Calculated properties

formula & symmetry & system & theory & result \\
\hline
CuSc$_{5}$S$_{8}$ & F$\bar{4}$3m & hole carriers & HSE06 + SOC & highest power factor over relaxation time (300 K) 17 ×10¹⁰ W/(m K² s); highest power factor over relaxation time (600 K) 35 ×10¹⁰ W/(m K² s); highest power factor over relaxation time (900 K) 42 ×10¹⁰ W/(m K² s) \\
ordered In$_{0.75}$Al$_{0.25}$P & P$\bar{4}$3m & electron carriers & HSE06 + SOC & highest power factor over relaxation time (with a coefficient of at least 100 microvolt per K, 300 K) 1.4 ×10¹⁰ W/(m K² s) \\